DFT results

| formula | symmetry | case | functional | result |
|---|---|---|---|---|
| LaAu₅Ga₂Sn | P4/mmm, #123 | - | mBEEF | density of states N(E) averaged over approximately E_F ± 0.4 eV 0.384 states/eV per atom |
| La2AsSe | I41/amd | - | HSE06 | density of states N(E) averaged over approximately E_F ± 0.4 eV 0.324 states/eV per atom |
| Cr₄SbSe₈ | R3̄m, #166 | neutral V_Se center (3-fold site), simulation box of 26 atoms | PBEsol | density of states N(E) averaged over approximately E_F ± 0.4 eV 0.408 states/eV per atom; electron spin polarization in an energy window around E_F 77.36 %; net magnetic moment of the simulation cell (spin only) 24.04 Bohr magnetons; largest local magnetic moment (spin contribution) 3.134 Bohr magnetons |
| Nb₂CrFeRu₂ | C2/m, #12 | - | PBEsol | density of states N(E) averaged over approximately E_F ± 0.4 eV 1.113 states/eV per atom; electron spin polarization in an energy window around E_F -6.82 %; largest local magnetic moment (spin contribution) 1.310 Bohr magnetons; formation energy referenced to the R3̄m phases of Nb₂CrFe₃ and Nb₂CrRu₃ -4.686 meV/atom |
| Mg₅In₄Ga | P4/mmm, #123 | Cd_In center (site 2 of 2), site fraction 1/16 | r2SCAN | density of states N(E) averaged over approximately E_F ± 0.4 eV 0.349 states/eV per atom |
| Ti₅VC₃N₃ | Pm, #6 | neutral Vac_Ti center (next to 1 C and 5 N), simulation box of 24 atoms | OFR2 | density of states N(E) averaged over approximately E_F ± 0.4 eV 0.290 states/eV per atom |
| Sc₃Se₂S₂ | P1̄, #2 | - | r2SCAN | density of states N(E) averaged over approximately E_F ± 0.4 eV 0.301 states/eV per atom |
| 1T-TiTe2 | P-3m1 | - | rev-vdW-DF2 | density of states N(E) averaged over approximately E_F ± 0.4 eV 0.554 states/eV per atom |
| La₂Pt₂Ge₃ | P2₁/m, #11 | Y_La center (9-fold site), site fraction 1/8 | rev-vdW-DF2 | density of states N(E) averaged over approximately E_F ± 0.4 eV 0.409 states/eV per atom |
| Sc₄Ir₇Ge₆ | Im3̄m, #229 | Ga_Ge center, site fraction 1/12 | HISS | density of states N(E) averaged over approximately E_F ± 0.4 eV 0.302 states/eV per atom |
| Ta₂GaC MAX phase | P6₃/mmc, #194 | Sn_Ta center, site fraction 1/16 | r2SCAN | density of states N(E) averaged over approximately E_F ± 0.4 eV 0.347 states/eV per atom |
| Pd3In7 | Im-3m | Ga substituting for Pd, 1 in 12 | r2SCAN | density of states N(E) averaged over approximately E_F ± 0.4 eV 0.222 states/eV per atom |
| Ca2ScAg3 | P4/mmm | In substituting for Ag (14-fold site), 1 in 12 | LDA | density of states N(E) averaged over approximately E_F ± 0.4 eV 0.756 states/eV per atom |
| Zr₂V₃Cr | R3̄m, #166 | Ta_Zr center, site fraction 1/8 | HSE06 | density of states N(E) averaged over approximately E_F ± 0.4 eV 0.774 states/eV per atom |
| Ca₂PdIn | P4/mmm, #123 | neutral Ca_Pd center, simulation box of 32 atoms | r2SCAN | density of states N(E) averaged over approximately E_F ± 0.4 eV 0.536 states/eV per atom |
| Sr₂Au₃Ga₄Sb | C222, #21 | Al_Ga center (site 2 of 3), site fraction 1/12 | HSE06 | density of states N(E) averaged over approximately E_F ± 0.4 eV 0.321 states/eV per atom |